First-principles data

RuAl (Pm-3m), randomly placed Zn atoms on Ru sites, 11.8 per 100 lattice sites, or 24% of the Ru sites
functional: PBEsol
mass density: 7.39 g cm⁻³
ΔV/V_0 vs. the defect-free crystal with equal site count (uncertainty ≥ 0.5 percentage points): 1.9 %